CCoTS (Cu2CoSnS4) (Fmm2) (uniaxial [010] strain of +2%) was studied in LDA, where its net magnetization equals 0.00 μB per atom.
A 2D slab of SbVSe4 (+0.8% in-plane uniaxial strain perpendicular to the shortest lattice vector) was studied in PBE, where its net magnetization equals 0.12 μB per atom.
CoPd2Ni (Cm) was studied in revPBE, where its net magnetization equals 0.83 μB per atom.
KLaRu2O6 (P4/mmm) (-3% (100) biaxial strain, out-of-plane dimension fixed) was studied in PBEsol (remark: doubtful), where its net magnetization equals 0.00 μB per atom.
Ge2VSbS5 (P3m1) was studied in HSE03, where its net magnetization equals 0.22 μB per atom.
MnRhAsBi (P3m1) was studied in PBE, where its net magnetization equals 1.02 μB per atom.
Within rev-vdW-DF2, Ge2Fe2O5 (P-3m1) is found to have a net magnetization of 0.78 μB per atom.
Within PBE+U, Sr3CoNiO6 (R-3c) is found to have a net magnetization of 0.27 μB per atom.
Within LDA, GdRu2 (Fd-3m) (under biaxial strain of +2.4% in the (001) plane) is found to have a net magnetization of 2.25 μB per atom. In the lab, unstrained GdRu2 (C14, P63/mmc) shows a saturation moment per atom of 2.12 μB.
Within LDA, CaMnN2 (P63/mmc) ((10-10)-layered antiferromagnetic order) is found to have a net magnetization of 0.00 μB per atom.
chromium disulfide (CrS2) (P-3m1) (uniaxial [1-100] strain of +2.4%) was studied in SCAN, where its net magnetization equals 0.73 μB per atom.
half-Heusler IrMnSb (under biaxial strain of +1.5% in the (111) plane) was studied in WC, where its net magnetization equals 1.02 μB per atom. Experimentally, unstrained IrMnSb (C1_b half-Heusler, F-43m) has a saturation moment per atom of 1.27 μB.
SbNi6PO12 (F-43m) was studied in r2SCAN, where its net magnetization equals 0.50 μB per atom.
Within LDA+U, VSnS4 (P3m1) (under biaxial strain of -1.5% in the (0001) plane) is found to have a net magnetization of 0.17 μB per atom.
Within MS2, MnFeGa2 (P4/mmm) is found to have a net magnetization of 1.11 μB per atom.
Within PBEsol, antifluorite potassium hexabromoosmate(IV) (uniaxial [001] strain of +1%) is found to have a net magnetization of 0.22 μB per atom.